DFT results

a 5-layer stack of BN in Ab Bc Ab Ba Ab stacking, sites lettered from the bottom, anions in capitals by LDA (remark: not checked against measurements) → valence band maximum relative to the vacuum above -6.126 eV, conduction band minimum relative to the vacuum above -1.996 eV
the gas-phase dissociative electron attachment e⁻ + GeMe3Et → GeMe2Et⁻ + CH3 by PBE0-D3(BJ)//ωB97X-D3(BJ) (remark: not checked against measurements) → thermochemical threshold energy at 0 K 2.20 eV
thermal ALD of IrSi on Si-terminated IrSi(011) (b < a < c setting) using IrF6 followed by SiH4, doses: 10 Pa for 2 s then 100 Pa for 10 s, with 5 s purges by a mean-field microkinetic model on optB88-vdW//rev-vdW-DF2 (worse than guessing on published processes) (remark: this model missed its lab check; saturation is unsure, as dense layers rebuild the surface; self-limited growth, off the film's composition; the amount may depend on the film's assumed reach) → net Ir growth per cycle (400 °C) 16 atoms/nm², net Si growth per cycle (400 °C) 27 atoms/nm²
periodic (111) heterostructure of alternating SrTiO3 and SrHfO3 perovskite layers, alternating 1 and 1 cation layers, stress-free, space group P21/c by LDA (remark: not checked against measurements) → calculated band gap 2.84 eV
MgF2 surface with (110) orientation, top Mg atom (originally bonded to 5 F) carrying 2 H (the surface has 2 F fewer), in-plane supercell area: 1.58 nm2 by r2SCAN+rVV10 → Bader charge of the Mg atom 1.76 e, total Bader charge of the ligands -1.63 e, outward displacement of the Mg atom 0.01 Å, length of the Mg atom's shortest bond to the surface 1.92 Å, number of the Mg atom's remaining bonds to the surface 3
reaction SiH2(GeH3)-GeH3 + HF + HCl (aq, Si-Ge cleavage, SiGe cluster model), 3 more waters included explicitly, 1 mol dm⁻³ etchant with its components already associated, proceeds directly with no adduct by PBE0-D3(BJ)/SMD//B3LYP-D4 (remark: this method missed its lab check) → Gibbs energy of the reactant complex relative to the separated reactants (25 °C) 31.0 kJ/mol, Gibbs energy of the transition state relative to the separated reactants (Si-F forms, Si-Ge breaks and 3 H transfers, 25 °C) 119.9 kJ/mol, Gibbs energy of the product complex relative to the separated reactants (25 °C) -20.9 kJ/mol
bare Ge(100) slab with p(2×2) dimer buckling, C atom (bonded to 3 H and O) of intact adsorbed MeOH, areal coverage of 0.78 per square nanometer by r2SCAN ΔSCF on r2SCAN+rVV10 geometries (remark: less sure, as electrons probably drifted into a level that the hole pulls down) → core-level C 1s binding energy (from the vacuum level of the adsorbate-free surface, calibrated to one measured line) 291.74 eV
bare (110) face of molybdenum, tricarbonyl(cycloheptatriene)molybdenum adsorbed on a full inhibitor layer of 3-hexyne (bound by hexyne → C6H9* + ½ H2; 3.3 per nm²), in-plane cell area 1.54 nm², pressure of the gas 10 Pa by transition-state theory on r2SCAN+rVV10 (remark: not checked against measurements; with estimated vibrations) → log10 of the equilibrium fractional coverage by the intact molecule, ignoring reactions (250 °C) -8.2
oxygen vacancy in amorphous In–Ga–O (In:Ga = 2:1), averaged over 4 sites, each O site surrounded by 1 In + 2 Ga, Fermi level at the conduction band minimum, referenced to ½O2 by HSE06 (remark: a learned potential made the glass; not checked against measurements) → formation energy (charge +2) 2.45 eV
gas-phase dissociative ionization e⁻ + TiCpF → TiCp + F⁺ + 2 e⁻ by CCSD(T)//ωB97X-D3(BJ) (remark: not checked against measurements; a ground state's spin is unsure) → thermochemical threshold energy at 0 K 24.12 eV
zinc-blende SiC, substitutional H on the C site (H_C), defect charge +1, off-center H resembling an interstitial next to a vacancy, scattering by free carriers excluded, 1e20 defects per cm³ by PBEsol (partly with r2SCAN force constants) + T-matrix and Boltzmann transport (remark: the same calculation in r2SCAN missed its lab check on dopants that give free carriers; from a small supercell, whose images affect the defect strongly) → mean phonon-defect scattering rate from the mass change alone (2 THz) 0.011 ns⁻¹, mean phonon-defect scattering rate from the mass change alone (3 THz) 0.056 ns⁻¹, mean phonon-defect scattering rate from the mass change alone (4 THz) 0.18 ns⁻¹, mean phonon-defect scattering rate from the mass change alone (6 THz) 0.93 ns⁻¹, mean phonon-defect scattering rate from the mass change alone (8 THz) 3.7 ns⁻¹, mean phonon-defect scattering rate from the mass change alone (12 THz) 5.2 ns⁻¹
Si-terminated fluorite CoSi2(111) / 7 atomic planes of N-terminated rock-salt TaN(111) / Si-terminated fluorite CoSi2(111) junction, bottom-to-top order, 9:13:9 commensurate interface supercell (surface cells per layer), max. strain 0.4%, layer-to-layer twist of close-packed rows 14°, then 14°, top and bottom electrodes aligned by PBEsol + Landauer transport (remark: the same calculation in r2SCAN missed its lab check on sharp joins of pure metals; an idealized interface; may not be converged) → specific resistance 7.31 fΩ m², mean electron reflection probability 86.0 %, Landauer conductance per area 0.1176 ×10¹⁵ S/m²
reaction AlCl3* + CuCl* → AlCl4* + Cu* on the Al-terminated θ-CuAl2(001) surface by r2SCAN+rVV10//rev-vdW-DF2 (remark: this method puts whole depositions too far uphill; the surface itself rearranges) → reaction energy (each species adsorbed separately) -0.17 eV
bare (111) face of copper, reaction [C4H9S]* + AlMe2(OiPr) → Me* + [C4H9S]AlMe(OiPr) (AlMe2(OiPr) = isopropoxodimethylaluminium) at a full inhibitor layer of butanethiol (bound by BuSH → C4H9S* + ½ H2; 6.1 per nm²), 1.48 nm² periodic slab model by rev-vdW-DF2//r2SCAN+rVV10 (remark: not checked against measurements; from a constrained structure, not a true saddle) → transition-state energy (relative to the separated reactants) 3.48 eV, activation barrier (from the adsorbed state) 3.83 eV
three-coordinated Si defect (2 × N, 1 × O neighbors) near the interface of Si(001) with Si4O5N2, 4.1 Å into the amorphous Si4O5N2 from interface 1, total charge 0, reaction: Si-H + HF → Si-F + H2 by RPBE + transition-state theory with a kT/h prefactor (remark: one path at one site in one model; an end point may not be fully relaxed; more than one step, with one saddle converged; not checked against measurements) → log10 of the zero-point-corrected forward rate per second (at 125 °C) 1.2, log10 of the zero-point-corrected forward rate per second (at 400 °C) 6.2
α-AlF3(01-12), 5c site, reaction Al* + CH3CN(g) → Al(CH3CN)* at a top Al atom (originally bonded to 5 F), in-plane supercell area: 1.92 nm2 by HSE06-D3(BJ)//r2SCAN+rVV10 (remark: not checked against measurements) → reaction energy of the ligand's uptake -1.87 eV
PF2 adsorbed on Si-terminated PtSi(011) (axes b < a < c) by optB88-vdW//rev-vdW-DF2 (remark: the same calculation in rev-vdW-DF2 missed its lab check) → formation energy (against HF(g), PH3(g) and H2(g)) -1.39 eV
GaN, substitutional Cd on the Ga site (Cd_Ga), q = -1, defect density 1×10²⁰ cm⁻³, without phonon-carrier scattering, orientational average by PBEsol (partly with r2SCAN force constants) + T-matrix and Boltzmann transport (remark: the same calculation in r2SCAN missed its lab check on dopants that give free carriers; the defect's scattering is probably a little low) → lattice thermal conductivity at 300 K (with only the defect's force-constant change) 146 W/(m K)
clean TiN (100) facet, reaction aniline → C6H6N* + H* (by C-H scission, on the surface's metal atoms), in-plane cell area 1.16 nm², pressure of the gas 10 Pa by transition-state theory on rev-vdW-DF2//r2SCAN+rVV10 (remark: this method missed its lab check on sticking probabilities; assumes that the H is carried off) → log10 of the net rate per site in s⁻¹, ignoring competing reactions (150 °C) -4.9, log10 of the net rate per site in s⁻¹, ignoring competing reactions (250 °C) -4.1, log10 of the net rate per site in s⁻¹, ignoring competing reactions (350 °C) -3.5, log10 of the net rate per site in s⁻¹, ignoring competing reactions (450 °C) -3.1
amorphous In-Zn oxide (In:Zn = 1:1), In atom (bonded to 4 O and 1 H; to 5 O without the defect; 1.90 Å from the defect) at interstitial H (charge -1; as H on metal; nearest metals In at 1.7 Å, In at 1.9 Å, In at 2.7 Å, In at 2.8 Å and In at 3.4 Å) by LAK on r2SCAN geometries (remark: such values missed their lab check, which had only other elements; a learned potential made the glass; usually not the lowest form at this charge) → quadrupole coupling C_Q of ¹¹⁵In 255 MHz
gas-phase reaction Ge(tBu)Cl3 → GeCl3 + tBu by a collision-limit estimate on r2SCAN-D4//PBE0-D3(BJ) (remark: not checked against measurements) → log10 of an upper bound on the high-pressure rate constant in s⁻¹ (200 °C) -9.0, log10 of an upper bound on the high-pressure rate constant in s⁻¹ (300 °C) -3.8, log10 of an upper bound on the high-pressure rate constant in s⁻¹ (400 °C) -0.2
reaction SiHCH3* → CH3* + SiH* on Si/Ti-terminated C54-TiSi2(131) (axes a < b < c) by rev-vdW-DF2 (remark: this method missed its lab check) → activation barrier from the adsorbed reactant 0.75 eV
a-InGaZnO4 (low density, 5.53 g/cc), O atom (of a hydroxyl; neighbours Ga at 1.94 Å (which has 4 O), Zn at 1.98 Å (4 O); H at 1.000 Å; 1.0 Å from the defect) at interstitial H (charge -1; as a hydroxyl; nearest metals Ga at 2.3 Å, Zn at 2.4 Å, Zn at 2.7 Å, Ga at 2.8 Å and In at 2.9 Å) by r²SCAN (remark: such values missed their lab check; a learned potential made the glass; metals trap two of the electrons, and in HSE06 such forms are almost never as stable as charge +1) → quadrupole coupling C_Q of ¹⁷O 6.49 MHz, field-gradient asymmetry η 0.19
fluorosilicate glass (SiOF) with 7% F (modelled as Si36F8O68), reaction Si-O + HCl → Si-Cl + H-O of one molecule with one Si-O bond, at one 1.62 Å bond picked for a low product, with the attacked Si bonded to 1 F and 3 O, and the leaving O to 2 Si at an angle of 135° to the bond by rev-vdW-DF2 on r2SCAN+rVV10 geometries (remark: not checked against measurements; the glass is a bond-switching model) → energy of the molecule beside the bond before it reacts (relative to the free gas and the empty glass) -0.36 eV
TaC (#225), Ta vacancy (Va_Ta) diffusion, self-diffusion, X-rich limits taken at the pure elements or where vacancies form spontaneously, without other compounds of the system by r²SCAN (remark: this method missed its lab check; diffusion in real samples may be far faster) → activation energy of diffusion with equilibrium vacancies (Ta-rich) 8.04 eV, activation energy of diffusion with equilibrium vacancies (C-rich) 7.41 eV
an intermediate of the gas-phase insertion HfF4 + SiCl2 → Hf(SiCl2F)F3, singlet, with both the old and the new bonds by PBE0-D3(BJ)//ωB97X-D3(BJ) (remark: not checked against measurements) → enthalpy at 298 K relative to the separated reactants -92.0 kJ/mol
α-PbO2-structured TiO2 with 1 Ba_Ti and 2 Ta_Ti substitutions in 8 formula units, most stable of the configurations tested, unstressed by PBEsol (remark: the same calculation in r2SCAN+rVV10 missed its lab check; the rutile cell is probably only metastable; the rutile cell is partly reconstructed; the α-PbO2-type cell is partly reconstructed; these methods wrongly put other TiO2 phases below rutile; the α-PbO2-type cell's phonons weren't tested) → energy relative to the rutile phase -78.8 meV per formula unit
the second intermediate in the aqueous cleavage of the Si-N bond of Si(NH2)2(OH)-NH2 (a cluster model of silicon nitride) by acid hydrolysis with H3O⁺, 3 further explicit waters, etchant at 1 mol/L, associative path; at this point: adduct by ωB97M-V/SMD//B3LYP-D4 → Si-N Wiberg bond order (bond to the leaving group) 0.46, intrinsic atomic orbital charge on the central Si 1.80 e, intrinsic atomic orbital charge on the leaving N -0.77 e
few-layer WS2 (N = 5, stacking order AbA BcB AbA BcB AbA), site order: bottom to top, uppercase = anion by rev-vdW-DF2 (remark: not checked against measurements) → spacing between the facing atomic planes of layers 1 and 2 (from the bottom) 3.051 Å, spacing between the facing atomic planes of layers 2 and 3 (from the bottom) 3.050 Å, spacing between the facing atomic planes of layers 3 and 4 (from the bottom) 3.050 Å, spacing between the facing atomic planes of layers 4 and 5 (from the bottom) 3.051 Å
dried amorphous SiO2, with strained, exposed Si and 1.4 free OH per nm², reaction SiH3Me → SiH2Me* + H* (opening one of the surface's Si-O bonds; SiH3Me = methylsilane), 1.45 nm² cell, gas at 10 Pa by transition-state theory on ωB97M-V//r2SCAN+rVV10 (remark: r2SCAN+rVV10 missed its lab check on sticking probabilities; one patch of a glass that a learned potential made; the slab has a lower form) → Arrhenius activation energy of the reaction from the adsorbed state (250 °C) 0.35 eV, log10 of the rate constant of the reaction from the adsorbed state in s⁻¹ (250 °C) 7.4, log10 of the reverse rate constant in s⁻¹ (250 °C) -3.4, log10 of the forward rate per site in s⁻¹, ignoring the reverse reaction (250 °C) 0.2
vacancy-compensated Gd-doped Pca2₁ HfO2, Gd on 6.25% of cation sites and vacancies on 1.56% of O sites, film orientation (111), biaxial strain -3%, alloy model: one Hf30Gd2O63 SQS, domain state: single, tensor axes: 1 = long axis, 3 = P direction from the fluorite reference by LDA (remark: not checked against measurements) → piezoelectric constant d33,f of a clamped film (along its normal) -3.72 pm/V
P42/nmc tetragonal ZrO2 containing 37.5% cerium on the metal sites, relaxed lattice parameters and positions (zero stress), one Zr20Ce12O64 SQS, no configurational averaging by HSE06 on r2SCAN+rVV10 geometries (remark: the same calculation in r2SCAN+rVV10 missed its lab check; the antipolar phase is strongly distorted) → energy relative to the antipolar Pbca phase -32.5 meV per formula unit